First-principles data

We ran DFT (r2SCAN) on Ac2ZnIn (Fm-3m) and found that its density is 8.05 g/cm³, its energy above competing phases is 40 meV/atom, its cohesive energy is 3.13 eV/atom and its states at Fermi level is 0.91 per eV per atom. We ran r2SCAN+rVV10 on orthorhombic Sc1 Te5 (Cmcm, #63) and found that its density is 5.61 g/cm³, its energy above competing phases is 60 meV/atom, its cohesive energy is 3.30 eV/atom and its states at Fermi level is 0.26 per eV per atom. We ran r2SCAN+rVV10 on tetragonal Au1 Sb4 Zr2 (P-4m2, #115) (NSP calculation) and found that its density is 8.62 g/cm³, its cohesive energy is 4.31 eV/atom and its states at Fermi level is 0.354 per eV per atom. When cubic Al5 Cu1 Se8 (F-43m, #216) is calculated with DFT (r2SCAN), the density is 4.70 g/cm³, the energy above competing phases is 30 meV/atom and the cohesive energy is 3.91 eV/atom. When Pt3TlAs (P4mm) is calculated with r2SCAN+rVV10, the density is 15.41 g/cm³, the energy above competing phases is -24 meV/atom, the cohesive energy is 5.04 eV/atom and the states at Fermi level is 0.18 per eV per atom. We ran DFT (r2SCAN) on orthorhombic La1 O3 Pt1 (Pbcm, #57) and found that its density is 8.47 g/cm³, its energy above competing phases is 54 meV/atom and its cohesive energy is 5.81 eV/atom. When rhombohedral Bi1 F48 Ga7 Rh8 (R-3, #148) is calculated with r2SCAN0, the density is 5.32 g/cm³ and the energy above competing phases is 30 meV/atom. When CrB-type vanadium monoboride (Cmcm, #63) is calculated with r2SCAN+rVV10, the density is 5.74 g/cm³, the energy above competing phases is -56 meV/atom, the cohesive energy is 6.55 eV/atom and the states at Fermi level is 0.28 per eV per atom. When VB (Cmcm) is measured, the density is 5.6 g/cm³ (orthorhombic, theoretical density). We ran optB86b-vdW on tetragonal Ac1 Bi1 O1 Te2 (P4/nmm, #129) and found that its density is 7.74 g/cm³ and its energy above competing phases is 60 meV/atom. We ran r2SCAN+rVV10 on hexagonal Sc5 Sn3 (P63/mcm, #193) and found that its density is 5.20 g/cm³, its energy above competing phases is -84 meV/atom, its cohesive energy is 4.72 eV/atom and its states at Fermi level is 0.62 per eV per atom. When hexagonal Cu2 Hf1 Sn1 (P63/mmc, #194) is calculated with DFT (r2SCAN), the density is 10.63 g/cm³, the energy above competing phases is -3 meV/atom, the cohesive energy is 4.57 eV/atom and the states at Fermi level is 0.20 per eV per atom. When hexagonal Ga1 N3 Ti4 (P63/mmc, #194) is calculated with DFT (r2SCAN), the density is 5.64 g/cm³, the energy above competing phases is -19 meV/atom, the cohesive energy is 6.15 eV/atom and the states at Fermi level is 0.17 per eV per atom. When orthorhombic Ge1 Nb1 Ni1 (Pnma, #62) is calculated with DFT (r2SCAN), the density is 8.78 g/cm³, the energy above competing phases is -99 meV/atom, the cohesive energy is 5.52 eV/atom and the states at Fermi level is 0.55 per eV per atom. When TlSe-type TlInS2 (I4/mcm) is calculated with DFT (r2SCAN), the density is 6.09 g/cm³, the energy above competing phases is 18 meV/atom and the cohesive energy is 3.28 eV/atom. When monoclinic Bi2 Sc3 Te1 (C2/m, #12) is calculated with DFT (r2SCAN), the density is 7.08 g/cm³, the energy above competing phases is 24 meV/atom, the cohesive energy is 4.15 eV/atom and the states at Fermi level is 0.40 per eV per atom. We ran DFT-PBEsol on monoclinic N6 Ti1 Zr5 (C2/m, #12) and found that its density is 7.13 g/cm³, its energy above competing phases is 35 meV/atom and its states at Fermi level is 0.34 per eV per atom. We ran DFT (r2SCAN) on TiAl3-type Pd3Tl (I4/mmm) and found that its density is 13.13 g/cm³, its energy above competing phases is 6 meV/atom, its cohesive energy is 3.83 eV/atom and its states at Fermi level is 0.34 per eV per atom. When triclinic Ge1 Li1 Te2 (P-1, #2) is calculated with r2SCAN+rVV10, the density is 4.88 g/cm³, the energy above competing phases is -9 meV/atom and the cohesive energy is 3.14 eV/atom. Measurements on Ge1 Li1 Te2 (triclinic) find a density of 4.9 g/cm³ (X-ray density). We ran DFT (r2SCAN) on Er2Rh2Al (Immm) and found that its density is 9.69 g/cm³, its energy above competing phases is 3 meV/atom and its states at Fermi level is 0.47 per eV per atom. We ran r2SCANh on Hf2AlN MAX phase and found that its density is 10.60 g/cm³ and its energy above competing phases is 38 meV/atom. We ran DFT (r2SCAN) on C14 HfAl2 (P63/mmc, #194) and found that its density is 7.56 g/cm³, its energy above competing phases is -52 meV/atom, its cohesive energy is 5.06 eV/atom and its states at Fermi level is 0.28 per eV per atom. As measured, HfAl2 (P63/mmc) has a density of 7.532 g/cm³ (X-ray). We ran DFT (r2SCAN) on Na3WN3 (P21/c) (no spin) and found that its density is 4.49 g/cm³ and its cohesive energy is 4.17 eV/atom. We ran DFT (r2SCAN) on monoclinic Al1 Cu1 O1 Se1 (P21/c, #14) and found that its density is 4.76 g/cm³, its energy above competing phases is 108 meV/atom and its cohesive energy is 4.78 eV/atom. When trigonal ordered Mg0.8Hg0.2Se (P3m1, #156) is calculated with r2SCAN+rVV10, the density is 4.32 g/cm³, the energy above competing phases is 27 meV/atom and the cohesive energy is 3.35 eV/atom.